Simulation summary

formula, case, functional, remark, base-10 logarithm of the unimolecular rate constant from the adsorbed state in s⁻¹ at 250 °C
amorphous Si3N4 with 4.3 NH2 and 4.3 NH per nm², "reaction Mo(CO)6 → MoC6O6(NH2)* (in which the surface's Si-N bond parts, with what it took from the surface in brackets) at a full inhibitor layer of acetic acid (bound by AcOH + NH2* → C2H3O2* + NH3; 4.3 per nm²), 1.16 nm² cell, gas at 10 Pa", transition-state theory on ωB97M-V//r2SCAN+rVV10, not checked against measurements; its edge-sharing tetrahedra may be unusually reactive; one patch of a glass that a learned potential made; the slab has a lower form; with estimated vibrations, -5.3
OH-terminated amorphous Al₂O₃ (7.2 OH nm⁻²), "reaction AcOH → OAc* + H* (by O-H scission; AcOH = acetic acid), 1.11 nm² supercell, gas pressure 10 Pa", transition-state theory on optB88-vdW//r2SCAN+rVV10, r2SCAN+rVV10 missed its lab check on sticking probabilities; includes a surface proton's move; one patch of a glass that a learned potential made; the slab has a lower form, 11.0